DFT results

Task: estimate the r2SCAN meta-GGA result for Sr2AlSi3 (space group No. 44).
Answer: a-axis plasma energy 4.9 eV, b-axis plasma energy 3.4 eV and ħω_p,c 3.1 eV

Q: What does r2SCAN meta-GGA give for Sr3Rh8B6 (space group No. 69)?
A: The plasma frequency ωp is 3.3 eV, the vF,rms is 0.47 ×10⁶ m/s, the electronic density of states N(EF) for both spin directions is 0.27 per eV per atom, the electron–phonon coupling constant λ is 0.28, the transport electron-phonon coupling constant is 0.26 and the phonon energy at which the cumulative transport electron-phonon coupling reaches half its total is 22 meV.

Task: estimate the r2SCAN+rVV10 result for MgInAlTe4 (space group No. 82).
Answer: Mg c-axis RMS displacement at 298 K 0.144 Å, rms displacement of Mg perpendicular to c at 298 K 0.132 Å, In c-axis RMS displacement at 298 K 0.120 Å, rms displacement of In perpendicular to c at 298 K 0.132 Å, Al c-axis RMS displacement at 298 K 0.118 Å and rms displacement of Al perpendicular to c at 298 K 0.119 Å

Q: What does r2SCAN+rVV10 give for CdSc2Se4 (space group Fd-3m)?
A: The single-axis rms displacement u_rms (Cd, 298 K) is 0.115 Å, the single-axis rms displacement u_rms (Sc, 298 K) is 0.108 Å and the single-axis rms displacement u_rms (Se, 298 K) is 0.102 Å.

Q: What does r2SCAN+U give for Fe2O2(TeO3) (space group No. 14) (for T = 300 K)?
A: The lattice thermal conductivity κL of an individual 100 nm crystallite along the a axis is 2.9 W/(m K), the lattice contribution to the thermal conductivity along b within one grain of size 100 nm is 3.0 W/(m K) and the c-axis κph within one 100 nm crystallite is 2.9 W/(m K).

Q: What does r2SCAN+U give for CaLaCoNbO6 (space group Pc) (at 600 K)?
A: The median mean free path Λ of thermal energy carriers is 15 nm, the median heat-carrier speed is 3.1 km/s and the thermal-conductivity-weighted median phonon lifetime is 4.4 ps.

Task: estimate the r2SCAN and HSE06 result for Sc6ReO12 (space group No. 148).
Answer: ν of the strongest IR band 465 cm⁻¹, IIR of the strongest band 4976 km/mol, combined IR intensity of all vibrational modes 24814 km/mol and highest longitudinal-optic (LO) polar mode frequency 786 cm⁻¹

Task: estimate the r2SCAN+U and HSE06 result for MgInTiS4 (space group No. 74).
Answer: ε(0) 12.3